Computed values

Calculations on MnFe₃Co₄ (Im3̄m, no. 229) with phonons alone in PBEsol, with the spins held in order, at 300 K yield a ρph(300 K) of 4.06 micro-ohm cm and a phonon-limited electron mean free path at room temperature of 49.2 nm. Calculations on FeNi₆Cu (Fm3̄m, no. 225) with phonons alone in PBEsol, with the spins held in order, at 300 K yield a ρph(300 K) of 2.20 micro-ohm cm and a phonon-limited electron mean free path at room temperature of 61.0 nm. With the Boltzmann equation for a metal (on r²SCAN's electron-phonon coupling, with PBEsol's spin-orbit correction), we obtain for ScPd₂Au (P4/mmm, no. 123) (spin-orbit: if heavy) a ρph(300 K) of 15.67 micro-ohm cm, a lowest principal value of ρe-ph at room temperature from r2SCAN with any correction for spin-orbit interaction of 12.32 micro-ohm cm, a maximum-to-minimum directional resistivity ratio from r2SCAN with any spin-orbit coupling correction of 1.47, a r2SCAN electron mean free path at room temperature, including any spin-orbit correction of 40.8 nm, a r2SCAN Drude scattering time τ of electrons at room temperature, including any SOC correction of 43.1 fs and a r2SCAN resistivity of a square wire of width 8 nm at room temperature, including any spin-orbit correction of 31.6 micro-ohm cm. Calculations on ScNbB₄ (Immm, no. 71) (spin-orbit: if heavy) with phonons alone in r²SCAN, at 300 K yield a ρph(300 K) of 7.97 micro-ohm cm and a r2SCAN electron mean free path at room temperature, including any spin-orbit correction of 27.5 nm. With phonons alone in r²SCAN, at 300 K, we obtain for Ti4GaC3 (P63/mmc) (spin-orbit: if heavy) a ρph(300 K) of 19.20 micro-ohm cm and a r2SCAN electron mean free path at room temperature, including any spin-orbit correction of 13.4 nm. With phonons alone in PBEsol, with the spins held in order, at 300 K, we obtain for Fe2PdPt (P4/mmm) a ρph(300 K) of 3.33 micro-ohm cm and a phonon-limited electron mean free path at room temperature of 46.8 nm. Calculations on MnFeCo₄AlSi (P4/mmm, no. 123) with phonons alone in PBEsol, with the spins held in order, at 300 K yield a ρph(300 K) of 10.35 micro-ohm cm. Calculations on Mn₂FeAg₂ (P4/nmm, no. 129) with phonons alone in PBEsol, with the spins held in order, at 300 K (remark: relaxed again to a c axis 10% shorter than its try's) yield a ρph(300 K) of 81.88 micro-ohm cm and a phonon-limited electron mean free path at room temperature of 3.3 nm. Calculations on HfMn₂FeCo₄ (P4/mmm, no. 123) with phonons alone in PBEsol, with the spins held in order, at 300 K yield a ρph(300 K) of 14.56 micro-ohm cm and a phonon-limited electron mean free path at room temperature of 18.9 nm. Calculations on Nb₂ZnAl₅ (P4/mmm, no. 123) (spin-orbit: if heavy) with phonons alone in r²SCAN, at 300 K yield a ρph(300 K) of 30.55 micro-ohm cm and a r2SCAN electron mean free path at room temperature, including any spin-orbit correction of 9.9 nm. With phonons alone in r²SCAN, at 300 K, we obtain for LiRh₂As (Fm3̄m, no. 225) (spin-orbit: if heavy) a ρph(300 K) of 16.88 micro-ohm cm and a r2SCAN electron mean free path at room temperature, including any spin-orbit correction of 15.7 nm. Calculations on Ti₃C₂O₂ (R3̄m, no. 166) (spin-orbit: if heavy) with phonons alone in r²SCAN, at 300 K yield a ρph(300 K) of 68.85 micro-ohm cm and a r2SCAN electron mean free path at room temperature, including any spin-orbit correction of 7.6 nm. Calculations on Sc₃P₂S (P6₃/mmc, no. 194) (spin-orbit: if heavy) with phonons alone in r²SCAN, at 300 K yield a ρph(300 K) of 16.97 micro-ohm cm and a r2SCAN electron mean free path at room temperature, including any spin-orbit correction of 15.0 nm. Calculations on Fe₂Co (I4/mmm, no. 139) with phonons alone in PBEsol, with the spins held in order, at 300 K yield a ρph(300 K) of 2.25 micro-ohm cm and a phonon-limited electron mean free path at room temperature of 66.9 nm. With the Boltzmann equation for a metal (on r²SCAN's electron-phonon coupling, with PBEsol's spin-orbit correction), we obtain for CaRhIr (Cmcm, no. 63) (spin-orbit: if heavy) a ρph(300 K) of 35.65 micro-ohm cm, a lowest principal value of ρe-ph at room temperature from r2SCAN with any correction for spin-orbit interaction of 28.96 micro-ohm cm, a maximum-to-minimum directional resistivity ratio from r2SCAN with any spin-orbit coupling correction of 1.48, an electronic mean free path ℓ at room temperature of 4.6 nm, a r2SCAN Drude scattering time τ of electrons at room temperature, including any SOC correction of 9.4 fs and a r2SCAN resistivity of a square wire of width 8 nm at room temperature, including any spin-orbit correction of 41.6 micro-ohm cm. Calculations on C15 CuBe₂ (spin-orbit: if heavy) with phonons alone in r²SCAN, at 300 K yield a ρph(300 K) of 4.78 micro-ohm cm and a r2SCAN electron mean free path at room temperature, including any spin-orbit correction of 30.6 nm. With phonons alone in PBEsol, with the spins held in order, at 300 K, we obtain for CoNi₆Pd (Fm3̄m, no. 225) a ρph(300 K) of 2.37 micro-ohm cm and a phonon-limited electron mean free path at room temperature of 62.3 nm. Calculations on Y2CoAl8 (P4/mmm) (spin-orbit: if heavy) with phonons alone in r²SCAN, at 300 K yield a ρph(300 K) of 12.95 micro-ohm cm and a r2SCAN electron mean free path at room temperature, including any spin-orbit correction of 13.9 nm. Calculations on LuYFe₄ (F4̄3m, no. 216) with phonons alone in PBEsol, with the spins held in order, at 300 K (remark: relaxed again to a volume 9% smaller than its try's) yield a ρph(300 K) of 24.25 micro-ohm cm and a phonon-limited electron mean free path at room temperature of 5.0 nm. Calculations on HfZr₃N₄ (Pm3̄m, no. 221) (spin-orbit: if heavy) with the Boltzmann equation for a metal (on r²SCAN's electron-phonon coupling, with PBEsol's spin-orbit correction) yield a ρph(300 K) of 14.91 micro-ohm cm, a lowest principal value of ρe-ph at room temperature from r2SCAN with any correction for spin-orbit interaction of 14.91 micro-ohm cm, a maximum-to-minimum directional resistivity ratio from r2SCAN with any spin-orbit coupling correction of 1.00, a r2SCAN electron mean free path at room temperature, including any spin-orbit correction of 4.7 nm, a r2SCAN Drude scattering time τ of electrons at room temperature, including any SOC correction of 4.2 fs and a r2SCAN resistivity of a square wire of width 8 nm at room temperature, including any spin-orbit correction of 21.3 micro-ohm cm. With phonons alone in PBEsol, with the spins held in order, at 300 K, we obtain for Li3Mn4FeNi3CuGe4 (P-43m) a ρph(300 K) of 26.50 micro-ohm cm and a phonon-limited electron mean free path at room temperature of 9.1 nm. With phonons alone in PBEsol, with the spins held in order, at 300 K, we obtain for VMnFe₅Co (C2/m, no. 12) a ρph(300 K) of 18.40 micro-ohm cm and a phonon-limited electron mean free path at room temperature of 5.6 nm. With phonons alone in PBEsol, with the spins held in order, at 300 K, we obtain for Ba2FeO4 (I4/mmm) a ρph(300 K) of 106.53 micro-ohm cm and a phonon-limited electron mean free path at room temperature of 3.7 nm. With phonons alone in PBEsol, with the spins held in order, at 300 K, we obtain for YScFe4 (F-43m) (remark: relaxed again to a volume 9% smaller than its try's) a ρph(300 K) of 23.21 micro-ohm cm and a phonon-limited electron mean free path at room temperature of 5.7 nm.